Hf_Ru in a-Ru72B28, mean over sites
functional: r²SCAN
remark: this method missed its lab check; a learned potential made the glass; some hops differ from the host atom's; only 1 site gave a value; sites were chosen for an easy hop of the host's atom
activation energy of the vacancy hop relative to Ru's own (barrier difference less binding): -1.49 eV